First-principles data

HfCp2Me2 adsorbed on Si(100)-(2×1), with one Cl on each dimer atom, coverage 0.85 per nm², reacted: split into HfC11H13Cl (with Cl from the surface, unbound) and CH3 (on Si), 1 Hf-C bond opened by rev-vdW-DF2//r²SCAN+rVV10 (remark: not checked against measurements; other products may be lower) → reactive adsorption energy from the gas (negative if exothermic) -1.84 eV
MeSO3H adsorbed on amorphous HfO2 with 6.7 OH per nm², coverage 0.84 per nm², reacted: split into CH3SO3 (on Hf) and H (on O), 1 O-H bond opened by HSE06-D3//r²SCAN+rVV10 (remark: not checked against measurements; one small patch, and a learned potential made the glass; other products may be lower) → reactive adsorption energy from the gas (negative if exothermic) -2.37 eV
BCl₃/a-SiO₂ (2.1 OSiMe3 nm⁻², 2.1 OH nm⁻²), coverage 0.69 per nm², reacted: split into BCH3Cl2 (with CH3 from the surface, unbound) and Cl (on Si), 1 B-Cl bond opened by ωB97M-V//r²SCAN+rVV10 (remark: not checked against measurements; one small patch, and a learned potential made the glass; the surface is metastable, as it has a lower form; other products may be lower) → reactive adsorption energy from the gas (negative if exothermic) -1.03 eV
F₂ on H-terminated Si₀.₅Ge₀.₅(100)-(2×1), with one H per dimer atom, coverage 0.82 per nm², reacted: split into 2 × F (on Si), 1 F-F bond opened by rev-vdW-DF2//r²SCAN+rVV10 (remark: not checked against measurements; one random arrangement of the alloy) → reactive adsorption energy from the gas (negative if exothermic) -7.73 eV